Calculated properties

gaseous MnCp(NH2), name: amido(cyclopentadienyl)manganese / CCSD(T)//ωB97X-D3(BJ) (remark: not checked against measurements; spin-contaminated) / VIE 7.47 eV / adiabatic ionization energy (AIE) 7.26 eV / EA_vert 0.02 eV / adiabatic electron affinity EA_ad 0.14 eV / vertical detachment energy (VDE) of the anion 0.42 eV
zinc blende GaN co-doped with 4.17% Li and 8.33% Hf on the cation sites, 0 GPa, Ga$_{42}$Hf$_{4}$Li$_{2}$N$_{48}$ quasirandom supercell, single configuration / PBEsol (remark: not checked against measurements) / a 4.538 Å
BN [F$\bar{4}$3m], chromium at the boron position, charge -2, spin 5/2, about Td symmetry, nucleus: N with 3 B at 1.48 Å and 1 Cr at 1.88 Å, 1.88 Å from the atom with the most spin, mean of 4 alike / PBEsol on HSE06 geometries / a$_{iso}$(¹⁴N) -1.62 MHz / ¹⁴N anisotropic hyperfine constant b (A∥ = a + 2b) 0.41 MHz / ¹⁴N nuclear quadrupole coupling constant -2.47 MHz / spin density integrated over the atom's Voronoi cell 0.089 electrons
β-Si$_{3}$N$_{4}$(10$\bar{1}$0) slab carrying 4.5 NH$_{2}$ and 4.5 NH per square nanometer, recoil ejection of N from the surface, N atom 2.70 Å below the topmost atom, with 3 N-Si bonds to the surface, recoil along the outward surface normal, 1.32 nm² cell, 0 K / PBEsol on r²SCAN geometries (remark: not checked against measurements) / E$_{removal}$ (neutral N to infinite separation, unrelaxed) 11.41 eV
a-InZnO (In:Zn = 5:1), In atom (bonded to 6 O at 2.13 to 2.43 Å), quenched sample no. 7, free of defects / LAK on r²SCAN geometries (remark: such values missed their lab check, which had only other elements; a learned potential made the glass) / ¹¹⁵In NQCC (C_Q) 175 MHz
reconstructed amorphous InGaZnO$_{4}$ with OH, then OH replaced by Cl at 3.4 per nm², recoil ejection of InCl from the surface, outward-normal kick to InCl (4× In-O surface bonds, In at −1.89 Å relative to the highest atom), 1.16 nm² cell area, 0 K, one trajectory, 14.02 eV recoil, fragment comprising the kicked atoms and ligands that remained bound to them, less any that dissociated / r²SCAN molecular dynamics (remark: a learned potential made the glass) / peak binding force on the escaping fragment 4.44 eV/Å / height gained by the departing fragment at the maximum pull-back force 2.20 Å
otherwise hydrogen-covered silicon (110) face, band of the Si-H stretch of SiH bonded to three Si (one mode per cell) at the reacting site after the step Si2H6(g) → SiH3* + SiH3* (at two bonded surface atoms (bare Si and bare Ge)), cell area 1.3 nm² / PBEsol (remark: the product may have lower forms) / average length of the bonds undergoing the stretching vibration 1.506 Å
Y-substituted polar orthorhombic HfO$_{2}$ with Y on 6.25% of cation sites and 1.56% of the O sites vacant to compensate it, Hf$_{30}$Y$_{2}$O$_{63}$ SQS supercell, one configuration, matched to the polar phase's (001) plane at -1% biaxial strain, own lowest-energy orientation / LDA (remark: not checked against measurements) / pseudocubic short-axis length 4.943 Å / b$_{pc}$ (a$_{pc}$ ≤ b$_{pc}$ ≤ c$_{pc}$) 5.062 Å / largest pseudocubic lattice parameter 5.142 Å
the aqueous cleavage of the Si-N bond of SiF3-NHSiH3 (a cluster model of silicon nitride) by acid hydrolysis with H3O⁺, 4 further explicit waters, etchant at 1 mol/L, associative path / ωB97M-V/SMD//B3LYP-D4 (remark: this method missed its lab check; probably too high, as the hydronium must stay beside the bond) / relative Gibbs energy of the pre-reactive complex (25 °C, separated reactants as zero) 27.4 kJ mol⁻¹ / Gibbs free energy change at 25 °C from the separated reactants to transition state 1 (Si-O bond-forming step) 38.3 kJ mol⁻¹ / free-energy difference at 25 °C (first intermediate, an adduct, minus separated reactants) 36.4 kJ mol⁻¹ / ΔG(TS2, 2 H transfers) vs. separated reactants at 25 °C 37.4 kJ mol⁻¹ / Gibbs free energy change from the separated reactants to the second intermediate, an adduct, at 25 °C -3.2 kJ mol⁻¹ / ΔG(separated reactants → product complex) at 25 °C -39.3 kJ mol⁻¹
precursor complex in the gas-phase ligand metathesis of TaH$_{3}$Br$_{2}$ with BH$_{3}$ giving TaH$_{4}$Br and BH$_{2}$Br, total electron spin 0 / PW6B95-D3(BJ)//ωB97X-D3(BJ) (remark: not checked against measurements) / relative enthalpy ΔH at 298 K (isolated reactants taken as zero) -218.2 kJ mol⁻¹
O-precovered Pt(111) (θ_O = 0.25 ML, fcc hollow, 2×2), reaction RuCp2 → C10H9Ru* + H* (dissociative adsorption), 1.07 nm² surface cell / RPBE//r²SCAN+rVV10 (remark: r2SCAN+rVV10 missed its lab check on barriers; a higher saddle may lie on the way; its electronic state is in doubt; the saddle covers only a later part of the step; the saddle covers only part of the step) / reverse activation energy -0.03 eV
cubic GaP, defect pair of magnesium at the gallium position and a vacancy on the phosphorus sublattice, charge +1, spin 1/2, about C3v symmetry, nucleus: Ga with 4 P at 2.36 to 2.39 Å, 3.67 Å from the atom with the most spin, mean of 3 alike / DD-PBE0 on HSE06 geometries (remark: this charge is never the stable one) / spin density integrated over the atom's Voronoi cell 0.006 electrons
all-amorphous Al$_{2}$O$_{3}$-on-In$_{3}$GaZn$_{2}$O$_{8}$ stack, O atom (bonded to 2 Al at 1.70 to 1.72 Å with an angle of 145°; 2.6 Å from the defect's centre; 1.8 Å into the amorphous Al2O3 from the interface) at an O vacancy (charge 0; 0.6 Å into the amorphous In3GaZn2O8 from the interface) in a stack / HSE06 (remark: one small model of the interface) / ground-state O partial charge from intrinsic atomic orbitals -0.94 e
amorphous 2:3:1 indium-gallium-zinc oxide, Ga atom (bonded to 5 O; 3.78 Å from the defect) at an O vacancy (charge 0; the missing O was bonded to 1 In and 2 Ga; nearest metals Ga at 1.6 Å, Ga at 1.6 Å, In at 2.3 Å, Ga at 3.5 Å and Ga at 3.8 Å) / HSE06 on r²SCAN geometries (remark: such values missed their lab check; a learned potential made the glass) / C_Q(⁷¹Ga) 18.1 MHz
Sb_Ni in FM Ni(111) (site depth 2.0 Å) / BEEF-vdW on rescaled rev-vdW-DF2 geometries (remark: the same calculation in rev-vdW-DF2 missed its lab check on pure metals) / formation energy of substitutional Sb on the Ni site relative to SbH$_{3}$(g) − 3/2 H$_{2}$(g) and ferromagnetic Ni(s) -1.36 eV / solute segregation energy (zero at the corresponding site 4.0 Å deep, negative where this site is more stable) 0.01 eV
(101) surface of α-cristobalite SiO$_{2}$ with a single-silanol density of 4.9 nm⁻², intact adsorbed [AlMe2Cl]2, coverage = 0.61/nm2 / r²SCAN on r²SCAN+rVV10 geometries (remark: partly dissociated, with a bond stretched by over 18%) / adsorption-induced vacuum level shift ΔE$_{vac}$ (relative to the surface without adsorbate) 0.14 eV